crystal  space group  method  formation enthalpy [eV/atom]
Zn2AlAsO6  C2/c  DFT (r2SCAN)  -1.97
RbRhUS₃  Cmcm  DFT (r2SCAN)  -1.40
CsKMgBr₄  P2₁/m  r2SCAN+rVV10  -1.88
Sr₄In₃Ge  Pmm2  DFT (r2SCAN)  -0.59
K₂LiGaBi₂  Ibam  r2SCAN+rVV10  -0.50
Ca₂Fe(PO₄)₂·2H₂O  P-1  r2SCAN+U  -2.33
NpMnCoP₂  I-4m2  DFT (r2SCAN)  -0.84
NaLi₃Zr₂S₆  C2/m  DFT (r2SCAN)  -1.69